{"compound": "Si: the Si(001) surface with 1 B, 1 Ge and 1 Si added, structure f7d74c", "method": "PBEsol", "energy from the start [eV]": 0.26}